DFT results

Crystal  Space group  Case  Method  Result  experimental value
Cs$_2$F$_6$NaSb  P4/nmm, #129  -  r²SCAN+rVV10  D$_{calc}$ 4.56 g/cm^3; E$_{compound}$ − E$_{competing}$ phases 47 meV atom⁻¹; E$_{coh}$ per atom 3.94 eV per atom  -
Ta2TcB2  P4/mbm  -  DFT-r2SCAN  D$_{calc}$ 13.52 g/cm^3; E$_{compound}$ − E$_{competing}$ phases -40 meV atom⁻¹; E$_{coh}$ per atom 7.71 eV per atom; density of states at the Fermi level 0.37 per eV per atom  -
I$_2$Pt  R$\bar{3}$, #148  -  r²SCAN+rVV10  D$_{calc}$ 6.69 g/cm^3; E$_{coh}$ per atom 3.09 eV per atom  I2Pt (P21/c): density = 7.65 g/cm³; I2Pt (phase not stated): cohesive energy = 2.87 eV per atom (heats of formation)
F$_6$Na$_2$NiSr  P2$_1$/c, #14  -  DFT-r2SCAN  D$_{calc}$ 3.75 g/cm^3; E$_{compound}$ − E$_{competing}$ phases 79 meV atom⁻¹; E$_{coh}$ per atom 4.46 eV per atom  -
Br$_2$ClCo$_2$I  P222$_1$, #17  -  r²SCAN+U+rVV10  D$_{calc}$ 4.08 g/cm^3; E$_{compound}$ − E$_{competing}$ phases 49 meV atom⁻¹  -
ClO$_7$Rb$_2$  Amm2, #38  -  DFT-r2SCAN  D$_{calc}$ 3.07 g/cm^3; E$_{compound}$ − E$_{competing}$ phases 47 meV atom⁻¹; E$_{coh}$ per atom 2.96 eV per atom  -
NiWN2  P63/mmc  -  DFT-r2SCAN  D$_{calc}$ 11.81 g/cm^3; E$_{coh}$ per atom 5.81 eV per atom; density of states at the Fermi level 0.017 per eV per atom  -
Mg3NF3  Pm-3m  -  DFT-r2SCAN  D$_{calc}$ 3.21 g/cm^3; E$_{compound}$ − E$_{competing}$ phases -15 meV atom⁻¹; E$_{coh}$ per atom 4.61 eV per atom  density = 3.18 g/cm³ (cubic, X-ray density, powder X-ray diffraction)
Co$_3$Hf$_3$SbTe$_3$  R3m, #160  -  r²SCAN+rVV10  D$_{calc}$ 9.58 g/cm^3; E$_{compound}$ − E$_{competing}$ phases 54 meV atom⁻¹; E$_{coh}$ per atom 5.18 eV per atom  -
B$_4$HfTa  Immm, #71  -  DFT-r2SCAN  D$_{calc}$ 11.79 g/cm^3; E$_{coh}$ per atom 7.40 eV per atom; density of states at the Fermi level 0.21 per eV per atom  -
cubic perovskite F$_3$NiRb  -  -  DFT-r2SCAN  D$_{calc}$ 4.95 g/cm^3; E$_{compound}$ − E$_{competing}$ phases -19 meV atom⁻¹; E$_{coh}$ per atom 4.22 eV per atom  F3NiRb (6H, P63/mmc): density = 4.742 g/cm³ (single crystal, X-ray density, X-ray diffraction)
GaKO$_2$  I$\bar{4}$2d, #122  -  DFT-r2SCAN  D$_{calc}$ 3.89 g/cm^3; E$_{compound}$ − E$_{competing}$ phases -139 meV atom⁻¹; E$_{coh}$ per atom 4.39 eV per atom  GaKO2 (Pbca): density = 3.78 g/cm³
K2PtSb  Cmcm  -  r²SCAN+rVV10  D$_{calc}$ 5.43 g/cm^3; E$_{compound}$ − E$_{competing}$ phases 67 meV atom⁻¹; E$_{coh}$ per atom 3.15 eV per atom; density of states at the Fermi level 0.48 per eV per atom  -
NbS$_3$  P2$_1$/m, #11  non-spin-polarized  r²SCAN+rVV10  D$_{calc}$ 4.21 g/cm^3; E$_{coh}$ per atom 4.92 eV per atom; density of states at the Fermi level 0.33 per eV per atom  NbS3 (distorted ZrSe3 type, P-1): density = 4.143 g/cm³
EuRhCuP2  P4/nmm  -  DFT-r2SCAN  D$_{calc}$ 7.50 g/cm^3; E$_{compound}$ − E$_{competing}$ phases 30 meV atom⁻¹; E$_{coh}$ per atom 4.58 eV per atom; density of states at the Fermi level 0.50 per eV per atom  -
FeIrNi$_2$  P4/mmm, #123  -  DFT-PBE  D$_{calc}$ 12.45 g/cm^3; E$_{compound}$ − E$_{competing}$ phases 30 meV atom⁻¹; E$_{coh}$ per atom 5.49 eV per atom; density of states at the Fermi level 0.77 per eV per atom  -